{"compound": "reaction intermediate of TaI5 + AlCl3 → TaClI4 + AlCl2I (ligand exchange, gas phase)", "system": "singlet, both breaking and forming bonds present", "method": "ωB97X-D3(BJ)", "Al–I distance (bond formed in the reaction) [Å]": 2.56, "Mayer bond order (MBO) of the Al–I bond created during the reaction": 0.73}
{"compound": "an intermediate of the gas-phase ligand exchange MoI4 + AlCl3 → MoClI3 + AlCl2I", "system": "triplet, with both the old and the new bonds", "method": "ωB97X-D3(BJ)", "Al–I distance (bond formed in the reaction) [Å]": 2.61, "Mayer bond order (MBO) of the Al–I bond created during the reaction": 0.62}
{"compound": "prereaction complex for the ligand exchange TaI5(g) + AlH3(g) → TaHI4(g) + AlH2I(g)", "system": "singlet spin state", "method": "ωB97X-D3(BJ)", "Al–I distance (bond formed in the reaction) [Å]": 2.77, "Mayer bond order (MBO) of the Al–I bond created during the reaction": 0.43}
{"compound": "reaction intermediate of HfI4 + Al(CH3)3 → Hf(CH3)I3 + Al(CH3)2I (ligand exchange, gas phase)", "system": "singlet, both breaking and forming bonds present", "method": "ωB97X-D3(BJ)", "Al–I distance (bond formed in the reaction) [Å]": 2.60, "Mayer bond order (MBO) of the Al–I bond created during the reaction": 0.64}